| compound | case | functional | Si-As distance (bond to the leaving group) [Å] |
|---|---|---|---|
| intermediate in the aqueous cleavage of the Si-As bond of SiH2(OH)-AsH2 (a cluster model of arsenic-doped silicon) by water (helped by H3PO4) | 3 further explicit waters, etchant at 1 mol/L, direct path with no adduct; at this point: with the bond whole | B3LYP-D4/C-PCM | 2.412 |